SevenNet-l3i5+D3(BJ) (machine-learned potential) predicts that ordered Mg0.5Zn0.5Se in R3m, no. 160 has a formation energy of -0.9 eV per atom.

DFT (PBE) gives Si incorporated on the Sb sublattice in a sheet of BiMnSbTe4 (1/4 substitution) (remark: doubtful) a work function of 4.4 eV.